{"formula": "nickel disilicide", "sg": "Fm-3m", "xc": "RPBE on rescaled r²SCAN geometries", "remark": "not checked against measurements", "area-normalized bulk ballistic conductance G_bal/A along [10-1] at 300 K [×10¹⁵ S/m²]": 0.595}
{"formula": "cobalt monosilicide", "sg": "P213", "xc": "RPBE on rescaled r²SCAN geometries", "remark": "not checked against measurements", "area-normalized bulk ballistic conductance G_bal/A along [001] at 300 K [×10¹⁵ S/m²]": 0.0754}
{"formula": "tantalum arsenide", "sg": "I41md", "xc": "DFT-r2SCAN", "remark": "not checked against measurements", "area-normalized bulk ballistic conductance G_bal/A along [010] at 300 K [×10¹⁵ S/m²]": 0.0408}
{"formula": "titanium aluminide", "sg": "P4/mmm", "case": "Miller indices based on the 4-atom cell", "xc": "DFT-r2SCAN", "remark": "not checked against measurements", "area-normalized bulk ballistic conductance G_bal/A along [110] at 300 K [×10¹⁵ S/m²]": 0.841}
{"formula": "tungsten", "sg": "Im-3m", "xc": "DFT-r2SCAN", "remark": "not checked against measurements", "area-normalized bulk ballistic conductance G_bal/A along [111] at 300 K [×10¹⁵ S/m²]": 0.834}
{"formula": "tantalum disilicide", "sg": "P6222", "xc": "DFT-r2SCAN", "remark": "not checked against measurements", "area-normalized bulk ballistic conductance G_bal/A along [10-10] at 300 K [×10¹⁵ S/m²]": 0.355}
{"formula": "platinum", "sg": "Fm-3m", "xc": "r²SCAN on rescaled PBEsol geometries", "remark": "not checked against measurements", "area-normalized bulk ballistic conductance G_bal/A along [110] at 300 K [×10¹⁵ S/m²]": 2.03}
{"formula": "Cu", "sg": "Fm-3m", "xc": "DFT-r2SCAN", "remark": "not checked against measurements", "area-normalized bulk ballistic conductance G_bal/A along [10-1] at 300 K [×10¹⁵ S/m²]": 1.17}
{"formula": "molybdenum", "sg": "Im-3m", "xc": "DFT-r2SCAN", "remark": "not checked against measurements", "area-normalized bulk ballistic conductance G_bal/A along [10-1] at 300 K [×10¹⁵ S/m²]": 1.15}
{"formula": "nickel monoaluminide", "sg": "Pm-3m", "xc": "PBEsol on rescaled r²SCAN geometries", "remark": "not checked against measurements", "area-normalized bulk ballistic conductance G_bal/A along [110] at 300 K [×10¹⁵ S/m²]": 1.03}
{"formula": "dimolybdenum nitride", "sg": "I41/amd", "xc": "PBEsol on rescaled r²SCAN geometries", "remark": "not checked against measurements", "area-normalized bulk ballistic conductance G_bal/A along [100] at 300 K [×10¹⁵ S/m²]": 0.954}
{"formula": "trimolybdenum silicide", "sg": "Pm-3n", "xc": "PBEsol on rescaled r²SCAN geometries", "remark": "not checked against measurements", "area-normalized bulk ballistic conductance G_bal/A along [1-21] at 300 K [×10¹⁵ S/m²]": 0.782}